Computed values

R3m-phase InGaZnO₄ doped on the Zn site at P/(P + Zn) = 11.1 at.% (1.4×10²¹ P atoms/cm³) (Ga and Zn ordered into separate layers, periodic C_1h impurity centers in the neutral charge state, lattice vectors from r2SCAN before doping, SOC off) was studied in DFT-r2SCAN (remark: not checked against measurements; the host is distorted throughout the cell; another form is close in energy, and other methods may prefer it), where its shift of the conduction band edge on doping (aligned at the host's cores) equals 0.351 eV, its spectral weight kept by the conduction band edge equals 57 % and its share of the conduction band edge on P equals 13 %.